Crystal, Case, Theory, Result
"layered hexagonal phase of GaN containing magnesium at 12.5% and silicon at 12.5% of the cation sites, constrained to stay flat", "zero external stress, random alloy modelled by one Ga36Mg6Si6N48 SQS", r2SCAN+rVV10, average effective coordination number of Ga 3.8; average first-shell bond length of Ga 1.954 Å; average effective coordination number of Si 4.0; average first-shell bond length of Si 1.813 Å; average effective coordination number of Mg 4.3; average first-shell bond length of Mg 2.072 Å
In-doped wurtzite GaN with In on 33.3% of cation sites, "(0001) epitaxial film, -2% biaxial strain, alloy modeled by one Ga32In16N48 SQS", r2SCAN+rVV10, average effective coordination number of Ga 4.0; average first-shell bond length of Ga 1.942 Å; average effective coordination number of In 4.0; average first-shell bond length of In 2.112 Å; average effective coordination number of N 3.8; average first-shell bond length of N 1.981 Å
planar-constrained hexagonal h-GaN with 4.17% of the cations replaced by In, "zero external stress, random alloy modelled by one Ga46In2N48 SQS", r2SCAN+rVV10, average effective coordination number of Ga 3.5; average first-shell bond length of Ga 1.935 Å; average effective coordination number of In 4.2; average first-shell bond length of In 2.126 Å; average effective coordination number of N 3.4; average first-shell bond length of N 1.940 Å
Y-doped wurtzite GaN with Y on 8.33% of cation sites, "(0001) epitaxial film, 0% biaxial strain, alloy modeled by one Ga44Y4N48 SQS", r2SCAN+rVV10, average effective coordination number of Ga 4.0; average first-shell bond length of Ga 1.952 Å; average effective coordination number of Y 4.0; average first-shell bond length of Y 2.200 Å; average effective coordination number of N 3.9; average first-shell bond length of N 1.961 Å
planar-constrained hexagonal h-GaN with 50% of the cations replaced by Y, "zero external stress, random alloy modelled by one Ga24Y24N48 SQS", r2SCAN+rVV10, average effective coordination number of Ga 3.5; average first-shell bond length of Ga 1.990 Å; average effective coordination number of Y 4.6; average first-shell bond length of Y 2.289 Å; average effective coordination number of N 3.6; average first-shell bond length of N 2.103 Å
"zinc blende GaN doped with Ge on 6.25% of cation sites, charge-compensated by cation vacancies on 2.08% of cation sites", "zero external stress, random alloy modelled by one Ga44Ge3N48 SQS", r2SCAN+rVV10, average effective coordination number of Ga 4.0; average first-shell bond length of Ga 1.942 Å; average effective coordination number of Ge 3.9; average first-shell bond length of Ge 1.872 Å; average effective coordination number of N 3.9; average first-shell bond length of N 1.936 Å
zinc blende Al0.75Sc0.25N with Ga on 50% of the cation sites, "stress-free, one quasi-random Ga24Sc12Al12N48 cell", r2SCAN+rVV10, average effective coordination number of Ga 4.0; average first-shell bond length of Ga 1.959 Å; average effective coordination number of Sc 4.0; average first-shell bond length of Sc 2.067 Å; average effective coordination number of Al 4.0; average first-shell bond length of Al 1.906 Å
"wurtzite GaN alloyed with Be and Sn at 4.17% and 4.17% of the cation sites, respectively", "zero external stress, random alloy modelled by one Ga44Be2Sn2N48 SQS", r2SCAN+rVV10, average effective coordination number of Ga 4.0; average first-shell bond length of Ga 1.944 Å; average effective coordination number of Be 4.0; average first-shell bond length of Be 1.820 Å; average effective coordination number of Sn 4.0; average first-shell bond length of Sn 2.045 Å